{"compound": "PtSe₂(0001)/Zn₂SnO₄(001) [spinel (100)]", "method": "r2SCAN+rVV10 with HSE06 band edges", "remark": "this method failed a lab check: a barrier's change between two metals on one substrate", "n-type SBH [eV]": 1.20, "p-type SBH [eV]": 1.61}
{"compound": "P-4m2 InGaP2(100) [zincblende (110)] on C2 BaTi2O5(10-1)", "method": "r2SCAN+rVV10", "ideal work of separation [J/m²]": 1.03, "minimum interfacial distance [angstrom]": 2.16, "interface dipole potential [eV]": 0.41}
{"compound": "a-Ge₃N₄/Ge(001), slab 2 of 3", "method": "r2SCAN+rVV10", "remark": "an idealized interface; not checked against measurements", "relaxed-ion inverse interface capacitance [m²/F]": 0.9, "ΔEOT (relaxed ions) [angstrom]": 0.3}
{"compound": "Ir(111) on Sr-ended SrMoO3(001) (cubic perovskite structure)", "method": "r2SCAN+rVV10", "remark": "this method failed its lab check", "ideal work of separation [J/m²]": 1.78, "W_adh (upper limit 2 × metal surface energy) [J/m²]": 1.78, "equilibrium contact angle [°]": 113}